tetragonal CrGa₃ [I4/mmm] by r2SCAN (remark: not the ground state) -> density 7.302 g/cm³, mean distance to the nearest neighbour 2.687 Å, lattice constant a 3.801 Å, lattice constant c 16.45 Å, mean distance from the Ga site to its 12 nearest neighbours 2.762 Å
Ti2Cr2N3 [I4/mmm] by r2SCAN -> density 5.922 g/cm³, mean distance to the nearest neighbour 1.987 Å, lattice constant a 4.129 Å, lattice constant c 7.951 Å, mean distance from the Cr site to its 4 nearest neighbours 2.026 Å
trigonal carbon disulfide [P3̄m1] by r2SCAN+D3(BJ) -> density 2.980 g/cm³, mean distance to the nearest neighbour 2.083 Å, lattice constant a 2.899 Å, lattice constant c 5.829 Å, shortest distance from C to another atom 2.083 Å; vs experiment: CS2 (Cmce): density 1.554 g/cm³
orthorhombic TiTaRe₃ [Fmm2] by r2SCAN -> density 16.92 g/cm³, mean distance to the nearest neighbour 2.672 Å, lattice constant a 3.125 Å, lattice constant b 4.521 Å, lattice constant c 21.89 Å, mean distance from the Re site to its first shell of neighbours 2.803 Å
CH4N2Se [P21212] by rVV10 -> density 2.170 g/cm³, mean distance to the nearest neighbour 1.173 Å, lattice constant a 4.157 Å, lattice constant b 7.918 Å, lattice constant c 5.721 Å, mean distance from the Se site to its first shell of neighbours 1.883 Å
monoclinic Co₃Ni₂Cu [C2/m] by r2SCAN -> density 9.180 g/cm³, mean distance to the nearest neighbour 2.443 Å, lattice constant a 8.228 Å, lattice constant b 2.482 Å, lattice constant c 6.974 Å, β of the conventional cell 114.7 °
NbRu4Ge3 [Pmmm] by r2SCAN -> density 10.43 g/cm³, mean distance to the nearest neighbour 2.630 Å, lattice constant a 3.087 Å, lattice constant b 4.287 Å, lattice constant c 8.600 Å, mean distance from the Nb site to its 8 nearest neighbours 2.662 Å
tetragonal Ce₂IrRh₅B₂ [I4/mmm] by PBEsol -> density 11.42 g/cm³, mean distance to the nearest neighbour 2.261 Å, lattice constant a 5.929 Å, lattice constant c 8.343 Å, mean distance from the Ir site to its 2 nearest neighbours 2.100 Å
tetragonal Ta₂MnOs [P4/mmm] by PBEsol -> density 17.01 g/cm³, mean distance to the nearest neighbour 2.655 Å, lattice constant a 3.075 Å, lattice constant c 6.267 Å, mean distance from the Os site to its 14 nearest neighbours 2.888 Å
PbHg3SSe3 [P3m1] by HSE06 -> density 7.243 g/cm³, mean distance to the nearest neighbour 2.676 Å, lattice constant a 4.341 Å, lattice constant c 15.14 Å, mean distance from the Hg site to its 4 nearest neighbours 2.659 Å
monoclinic Pt₁₀NiPd [C2/m] by PBEsol -> density 19.78 g/cm³, mean distance to the nearest neighbour 2.652 Å
monoclinic V₃Hf₂Ta₃C₈ [P2/m] by PBEsol -> density 11.44 g/cm³, mean distance to the nearest neighbour 2.150 Å, lattice constant a 5.359 Å, lattice constant b 3.097 Å, lattice constant c 10.21 Å, β of the conventional cell 100.1 °
rhombohedral MgCdC₂N₄ [R3̄m] by PBEsol -> density 3.751 g/cm³, mean distance to the nearest neighbour 1.496 Å, lattice constant a 3.394 Å, lattice constant c 28.85 Å, mean distance from the Cd site to its 6 nearest neighbours 2.328 Å
monoclinic Mg₂ZnHg₃O₆ [C2/m] by PBEsol -> density 8.447 g/cm³, mean distance to the nearest neighbour 2.009 Å, lattice constant a 5.539 Å, lattice constant b 9.592 Å, lattice constant c 6.284 Å, β of the conventional cell 107.1 °
orthorhombic Ta₂Cu [Fmmm] by r2SCAN -> density 14.72 g/cm³, mean distance to the nearest neighbour 2.697 Å, lattice constant a 3.600 Å, lattice constant b 4.230 Å, lattice constant c 12.61 Å, mean distance from the Cu site to its 12 nearest neighbours 2.797 Å
L12 Pd₃Sn, -2% biaxial strain in the (001) plane by r2SCAN -> density 11.54 g/cm³, mean distance to the nearest neighbour 2.773 Å, shortest distance from Sn to its first shell of neighbours 2.773 Å, longest distance from Sn to its first shell of neighbours 2.835 Å, strain normal to the (001) plane 2.348 %